We ran PBEsol on rescaled r2SCAN geometries on a free-standing 1 nm diameter [001] nanowire of TiSi2 (space group Fddd) (with a the shortest axis and c the longest, 48 atoms per repeat, as Ti16Si32, 300 K, current along the wire) (remark: not checked against measurements; partly reconstructed from the ideal cut; functionals differ widely on its moments) and found that its bulk-normalized conductivity (CRTA, same τ as bulk) is 0.0511.